Computed values

β-Si3N4 (P63/m), Sn on Si's site, charge -2, atom: N with 2 Si at 1.68 Å and 1 Sn at 2.12 Å, 2.0 Å from the defect
functional: PBEsol ΔSCF on r²SCAN geometries
remark: such values missed their lab check
N 1s core-level shift relative to the same site in the perfect crystal: -2.23 eV
N 1s XPS chemical shift vs. the mean of all nitrogen sites in the defect-free crystal: -2.13 eV

(101)-oriented α-cristobalite SiO2 with a single-silanol surface concentration of 4.9 × 10¹⁴ cm⁻², N atom (in C8H19HfN2; bonded to 2 C and Hf) of the adsorbed product of the step O-Hf(NEt2)3* → O-Hf(NEt2)(NEtCHMe)* + HNEt2 (earlier: Hf(NEt2)4 binds at O-H and loses NEt2 as HNEt2), surface concentration Γ = 0.61 nm⁻²
functional: PBEsol ΔSCF on r²SCAN+rVV10 geometries
remark: not checked against measurements; the product may have lower forms
core-level N 1s binding-energy shift (relative to N bonded to 2 C and Hf in gaseous Hf(NEt2)4): -0.08 eV